Compound & Case & Functional & Remark & Result \\
\hline
non-crystalline InGaZnO$_{4}$ formed by cooling at 270 kelvin per picosecond & O atom (of a hydroxyl; neighbours Ga at 1.96 Å (which has 5 O), Ga at 1.99 Å (5 O); H at 0.982 Å; 0.98 Å from the defect) at interstitial H (charge -1; as a hydroxyl; nearest metals Ga at 2.6 Å, Zn at 2.6 Å, Ga at 2.7 Å, Zn at 2.7 Å and In at 3.0 Å) & HSE06 on r2SCAN geometries & such values missed their lab check; a learned potential made the glass; it may ionize in a larger cell; metals trap two of the electrons, and in HSE06 such forms are almost never as stable as charge +1; includes a lasting rearrangement of the glass; the sign means little, as η is near 1 & quadrupole coupling C_Q of ¹⁷O -4.95 MHz; field-gradient asymmetry η 0.97 \\
CaCu5-type LaCu$_{5}$ & - & RPBE & not checked against measurements & squared Drude plasma energy (along a) 15.2 eV²; squared Drude plasma energy (along c) 41.8 eV² \\
amorphous SiO2 with 4.1 OH per nm² & C atom (in C2H6HfO2; bonded to 3 H and O; 0.9 Å above the adsorbate-free surface's top heavy atom) of the adsorbed product of the step O-H* + O-Hf(OMe)3* → (O)2Hf(OMe)2* + MeOH (earlier: Hf(OMe)4 monomer binds at O-H and loses OMe as MeOH), coverage 0.69 per nm² & r2SCAN ΔSCF on r2SCAN+rVV10 geometries & its lab check passed, but had no case like this; one small patch, and a learned potential made the glass; the surface is metastable, as it has a lower form; the product may have lower forms & core-level C 1s binding energy (from the vacuum level of the adsorbate-free surface, calibrated to one measured line) 292.58 eV \\
amorphous 1:3:2 indium-gallium-zinc oxide & O atom (bonded to 2 In and 2 Zn; 2.98 Å from the defect) at interstitial H (charge -1; as H on metal; nearest metals Zn at 1.7 Å, Zn at 2.1 Å, Ga at 2.5 Å, In at 3.2 Å and Zn at 3.4 Å) & r2SCAN & not checked against measurements; a learned potential made the glass; usually not the lowest form at this charge; without the cell's charged background, about 0.2 eV higher per unit of positive charge; with the core hole its sign may differ & initial-state O 1s binding-energy shift (relative to its element's mean in the defect-free film) -0.16 eV; initial-state O 1s binding-energy shift (relative to the same atom without the defect) -0.22 eV \\